Computed values

PET-OMAD-S (machine-learned potential) predicts that the (101) surface of Mg3IrAu2 (P4/mmm) (15.0 Å film) has a surface energy of 1.43 J/m². r2SCAN+rVV10 gives a neutral vanadium-on-W antisite defect (site 1 of 2) in W<sub>2</sub>MoVTe<sub>8</sub> (P3m1, No. 156) (36-atom cell) (remark: doubtful: the moment doesn't fit the electron count, so bands are partly filled on this k-mesh) a theoretical gap between filled and empty levels of 0.000 eV.